compound	space group	functional	computed minimum direct energy gap [eV]
LiNiFeCl6	Pnn2	r2SCAN+U	2.06